Task: estimate the HISS result for V_Ga near the Al2SiO5/GaN(0001) interface (6.1 Å into GaN from interface 1, Ga-face GaN (0001) / Al2SiO5, 4-fold N coordination) (remark: one site in one model; the defect moves or rebonds away from this site; not converged with the cell's size; an unsure charge correction; the same calculation in HSE06 missed its lab check).
Answer: transition level above valence band of GaN (+4/+3) 0.56 eV

Q: What does HISS give for an O vacancy with 2 H atoms added near the interface between SiO2 and GaN(1-100) (in the amorphous SiO2, 0.7 Å away from interface 1) (remark: one site in one model; a metastable level in HSE06; the same calculation in HSE06 missed its lab check)?
A: The transition level above valence band of GaN (+1/0) is 1.98 eV.

Task: estimate the HSE06 result for C on N's site with added H near the interface of Al2O3 on GaN(0001) (Ga-face GaN(0001)/Al2O3, interface no. 1, 4.1 Å on the GaN side) (remark: one site in one model; one charge is only metastable; this method missed its lab check).
Answer: transition level above valence band of GaN (+1/0) -0.08 eV

Q: What does r2SCAN give for a V_N–2F complex near the interface of Si3N4 on the polar GaN faces (1.4 Å into amorphous Si3N4 from interface 2 (N face, (000-1), of GaN)) (remark: one site in one model; one charge is only metastable; the glass itself may hold the carrier; the same calculation in HSE06 missed its lab check)?
A: The transition level above valence band of GaN (+2/+1) is 0.11 eV.

Q: What does TASK give for H_i near the HfO2/GaN(0001) interface (1.1 Å into the amorphous HfO2 from interface 1, the Ga face, (0001), of GaN against HfO2, bonded to 1 O at charge +1, bonded to 1 Ga + 1 Hf at charge -1) (remark: one site in one model; one charge is only metastable; the H stays a proton, with its electrons on the stack's own atoms; the same calculation in HSE06 missed its lab check)?
A: The transition level above valence band of GaN (+1/0) is 5.08 eV.